Computed values

A La-for-Al substitution next to a C-for-Al substitution in alpha-alumina (space group R-3c) (charge +1, atom: O with 1 C at 1.29 Å, 1 Al at 2.02 Å and 1 La at 2.58 Å, 1.3 Å from the defect) was studied in PBEsol ΔSCF on r²SCAN geometries (remark: such values missed their lab check), where its core-level O 1s binding-energy shift (relative to the perfect crystal) equals 2.68 eV. gaseous Co(CO)(NO)(PF3) (name: carbonyl(nitrosyl)(trifluorophosphine)cobalt) was studied in binary-encounter-Bethe (BEB) theory on G0W0 levels//ωB97X-D3(BJ) (remark: not checked against measurements; spin-contaminated), where its peak total electron-impact ionization cross section equals 16.1 Å² and its electron energy at the peak of the ionization cross section equals 106 eV. The band of the Si-O stretch of OH bonded to Si (mixed with the bend of OH bonded to Si; motion of the slab's own bonds; the highest in wavenumber of 3 such; one mode per cell) at the reacting site after the step O-H* + SiMe3Cl → O-SiMe3* + HCl on amorphous SiO2 with a surface OH density of 4.1 nm⁻² (1.5 nm² cell) was studied in rev-vdW-DF2 (remark: one small patch, and a learned potential made the glass; the product may have lower forms), where its mean length of the stretching bonds equals 1.607 Å. rutile TiO2 with 1 Zn for Ti and 2 F for O in 16 formula units (lowest arrangement found, stress-free, space group C2/m) was studied in r²SCAN+rVV10 (remark: not checked against measurements), where its mean bond length of Ti equals 1.949 Å, its shortest bond of Ti equals 1.829 Å, its effective coordination number of Ti equals 5.9, its largest displacement of Ti from its ideal site equals 0.17 Å, its mean bond length of Zn equals 2.032 Å and its shortest bond of Zn equals 2.007 Å. A Zn atom (bonded to 4 O; 3.51 Å from the defect) at interstitial H (charge +1; as a hydroxyl; nearest metals Zn at 2.4 Å, Zn at 2.4 Å, Zn at 2.5 Å, Zn at 2.6 Å and Zn at 2.8 Å) in a-GaZnO (Ga:Zn = 1:5) was studied in r2SCAN (remark: such values missed their lab check; a learned potential made the glass; includes a lasting rearrangement of the glass), where its quadrupole coupling C_Q of ⁶⁷Zn equals -22.6 MHz and its field-gradient asymmetry η equals 0.17. An O atom (bonded to 3 In; to 2 In and 1 Ga without the defect; 2.26 Å from the defect) at interstitial H (charge -1; as H on metal; nearest metals Ga at 1.5 Å, In at 2.3 Å, Ga at 3.4 Å, Ga at 3.7 Å and Zn at 3.8 Å) in amorphous In-Ga-Zn oxide (In:Ga:Zn = 3:2:1) was studied in LAK on r²SCAN geometries (remark: such values missed their lab check; a learned potential made the glass; usually not the lowest form at this charge; includes a lasting rearrangement of the glass), where its quadrupole coupling C_Q of ¹⁷O equals 5.34 MHz. Within LAK on r²SCAN geometries, an O atom (bonded to 3 In and 1 Zn; 3.41 Å from the defect) at an O vacancy holding two H (charge +2; as one H on metal and a hydroxyl; the missing O was bonded to 4 In; nearest metals In at 1.9 Å, In at 2.0 Å, In at 2.4 Å, In at 2.6 Å and In at 3.3 Å) in a-InZnO (In:Zn = 2:1) (remark: such values missed their lab check; a learned potential made the glass; includes a lasting rearrangement of the glass) is found to have a quadrupole coupling C_Q of ¹⁷O of 1.28 MHz. Within r²SCAN+rVV10, initially bare anatase TiO2(001), after adsorbing 0.8 HBr per nm² (1.28 nm² cell) (remark: a rebuilt layer, which a real surface needn't reach; the starting surface has a lower form) is found to have a shift of the vacuum level from the unmodified surface (against the potential deep in the slab) of 0.57 eV. Within r2SCAN, an O atom (bonded to 1 In and 2 Ga; 2.80 Å from the defect) at an O vacancy holding one H (charge +1; as H on metal; the missing O was bonded to 3 Ga; nearest metals Ga at 1.9 Å, Ga at 2.1 Å, Ga at 2.4 Å, Ga at 3.4 Å and Ga at 3.6 Å) in amorphous In-Ga oxide (In:Ga = 1:5) (remark: not checked against measurements; a learned potential made the glass; includes a lasting rearrangement of the glass; without the cell's charged background, about 0.2 eV higher per unit of positive charge; with the core hole its sign may differ) is found to have an initial-state O 1s binding-energy shift (relative to its element's mean in the defect-free film) of -0.18 eV and an initial-state O 1s binding-energy shift (relative to the same atom without the defect) of 0.01 eV. the reaction Mo((CH3)3CN)Cl2* → Mo((CH3)3CN)Cl* + Cl* on Mo(110) was studied in harmonic transition-state theory on RPBE//rev-vdW-DF2 (remark: a bond is so stretched that an adsorbate may be little more than its pieces; no saddle, as the path falls straight to the products), where its log10 of the forward rate constant in s⁻¹ (200 °C) equals 13.0, its log10 of the forward rate constant in s⁻¹ (300 °C) equals 13.0 and its log10 of the forward rate constant in s⁻¹ (400 °C) equals 13.0. the gas-phase protolysis Pt(CH3)2(cod) + CH3CH2OH → Pt(CH3CH2O)(CH3)(cod) + CH4 (cod: 1,5-cyclooctadiene) was studied in r²SCAN-D4//ωB97X-D3(BJ) (remark: the same calculation in ωB97M-V missed its lab check on activation energies), where its activation enthalpy at 298 K (from separated reactants, singlet path) equals 102.1 kJ/mol. An added F atom (bonded to 1 Si at 1.67 Å and 1 Hf at 2.66 Å with an angle of 119°; 0.5 Å into the amorphous HfO2 from the interface) at an O vacancy with added F (charge +1; 0.5 Å into the amorphous HfO2 from the interface) in a stack of HfO2/Si(001) was studied in HSE06 ΔSCF (remark: atoms' shifts narrowly missed their lab check; one small model of the interface), where its core-level F 1s binding energy (from the valence band maximum of Si, calibrated to one measured line) equals 686.02 eV. a reconstruction of the clean β-phase Si3N4 (0001) face, with 2.7 N removed per nm² and 3 Br put in place of each (1.50 nm² cell) was studied in r²SCAN+rVV10 (remark: a rebuilt layer, which a real surface needn't reach), where its number of broken back bonds in the cell equals 6. the gas-phase protolysis WO(NH2)F3 + NH3 → WO(NH2)2F2 + HF was studied in PW6B95-D3(BJ)//ωB97X-D3(BJ) (remark: the same calculation in ωB97M-V missed its lab check on transition metals' reaction enthalpies), where its reaction enthalpy at 298 K equals 39.6 kJ/mol. An ordered monolayer of the alkyne C10H18 (R-C≡CH → RCC* + ½ H2, R = octyl) on adsorbate-free Al(111) surface (4.84 molecules per nm², 1 per cell) was studied in rev-vdW-DF2 (remark: not checked against measurements; a thicker slab binds a little more weakly), where its reaction energy per molecule (from the uncoated surface and the gas, negative if favourable) equals -1.09 eV and its reaction energy per area (from the uncoated surface and the gas, negative if favourable) equals -5.3 eV/nm². Within PBEsol, grain boundary diffusion of Ar along the Σ5 (310)[001] symmetric tilt grain boundary in fcc Rh (remark: the same calculation in r2SCAN missed its lab check; may depend on the cell's width) is found to have an activation energy in the easiest direction minus the bulk's of -0.90 eV and an activation energy in the easiest direction minus the bulk's, plus the segregation energy of -2.90 eV. an Sn atom occupying an Ru site in amorphous Ru70Ta30 (mean over sites) was studied in PBEsol on r²SCAN geometries (remark: the same calculation in r2SCAN missed its lab check; a learned potential made the glass; other atoms move most in some hops; sites were chosen for an easy hop of the host's atom), where its activation energy of the vacancy hop relative to Ru's own (barrier difference less binding) equals -1.00 eV. Within HSE06 on r²SCAN geometries, an O atom (of a hydroxyl; neighbours In at 2.17 Å (which has 6 O), In at 2.21 Å (6 O), In at 2.63 Å (5 O); H at 0.972 Å; 0.97 Å from the defect) at an O vacancy with two H 2.2 and 4.7 Å away (charge +2; as one H on metal and a hydroxyl; the missing O was bonded to 2 In, 1 Ga and 1 Zn; the metals nearest to the vacant site are Zn at 2.0 Å, Ga at 2.1 Å, In at 2.5 Å, In at 2.9 Å and Ga at 3.2 Å) in amorphous In-Ga-Zn oxide (In:Ga:Zn = 1:2:1) (remark: such values missed their lab check; a learned potential made the glass) is found to have a quadrupole coupling C_Q of ¹⁷O of -6.22 MHz and a field-gradient asymmetry η of 0.22. Within HSE06 (relaxed in HSE06) + transition-state theory with r²SCAN prefactors, H_i defect in amorphous In-Ga-Mg oxide, cation ratio In:Ga:Mg = 1:1:1 (154-atom sample no. 2) (remark: a learned potential made the glass; the activation energy is too high, to judge by measurements on In-Ga-Zn oxides) is found to have a log10 of the defect's diffusivity in cm²/s (at 100 °C, Fermi level at the conduction band minimum, with trapping at charge -1) of -15.0, a log10 of the defect's diffusivity in cm²/s (at 200 °C, Fermi level at the conduction band minimum, with trapping at charge -1) of -12.4, a log10 of the defect's diffusivity in cm²/s (at 300 °C, Fermi level at the conduction band minimum, with trapping at charge -1) of -10.8 and a log10 of the defect's diffusivity in cm²/s (at 400 °C, Fermi level at the conduction band minimum, with trapping at charge -1) of -9.6. Br adatom on Si-precovered (15.7 per nm²), Si-terminated TaSi2(10-12) (1.53 nm² cell) was studied in r²SCAN+rVV10//rev-vdW-DF2 (remark: the same calculation in rev-vdW-DF2 missed its lab check on clean surfaces; the surface itself rearranges; the layer rearranges into a lower form than its reference; the layer has a lower arrangement that the search missed; the layer is metastable), where its adsorption energy (negative if bound) equals -3.41 eV. Within r2SCAN, a Zn atom (bonded to 3 O and 1 H; to 4 O without the defect; 1.72 Å from the defect) at an O vacancy holding one H (charge +1; as H on metal; the missing O was bonded to 1 Ga and 3 Zn; nearest metals Zn at 1.8 Å, Zn at 1.8 Å, Zn at 2.2 Å, Ga at 2.7 Å and Zn at 3.3 Å) in amorphous phase of In-Ga-Zn-O with 1:1:2 cation stoichiometry (remark: such values missed their lab check; a learned potential made the glass) is found to have a quadrupole coupling C_Q of ⁶⁷Zn of 24.9 MHz and a field-gradient asymmetry η of 0.11. a single Au adatom at a close-packed step of fcc Co(100) was studied in transition-state theory on RPBE (remark: the same calculation in r2SCAN+rVV10 missed its lab check on barriers), where its rate per path of hopping along the step's foot (25 °C) equals 3.1e+09 s⁻¹, its rate per path of hopping along the step's foot (100 °C) equals 1.1e+10 s⁻¹ and its rate per path of hopping along the step's foot (250 °C) equals 4.6e+10 s⁻¹. Within TASK on r²SCAN geometries, In2O3:I (Ia-3, 4.17% of O sites, [I] = 1.9×10²¹ cm⁻³) (periodic array of neutral dopants, at the undoped r2SCAN lattice, no spin-orbit coupling) (remark: not checked against measurements) is found to have a computed mean energy of the second-lowest impurity band in the gap (above the valence band edge) of 0.65 eV, a computed bottom of the second-lowest impurity band in the gap (above the valence band edge) of 0.60 eV, a computed top of the second-lowest impurity band in the gap (above the valence band edge) of 0.69 eV, a filling of the second-lowest impurity band in the gap of 100 %, a share on I of the second-lowest impurity band in the gap of 25 % and a share on I's neighbors of the second-lowest impurity band in the gap of 4 %. A C atom (bonded to 2 H, C and Zn) of intact adsorbed ZnEt2 on surface-fluorinated monoclinic HfO2(001) bearing 7.6 bridging fluorine atoms per square nanometer (coverage 0.95 per nm²) was studied in r²SCAN ΔSCF on r²SCAN+rVV10 geometries (remark: not checked against measurements; one of several forms of this termination; the surface is metastable, as it has a lower form), where its core-level C 1s binding-energy shift (relative to C bonded to 2 H, C and Zn in gaseous ZnEt2) equals -0.39 eV, its initial-state part of the C 1s shift (relative to C bonded to 2 H, C and Zn in gaseous ZnEt2) equals 0.62 eV and its final-state (screening) part of the C 1s shift (relative to C bonded to 2 H, C and Zn in gaseous ZnEt2) equals -1.01 eV.